First-principles data

## LiMnGa$_4$ (P4$_2$/mmc)
r2SCAN results
formation energy: -0.2 eV/atom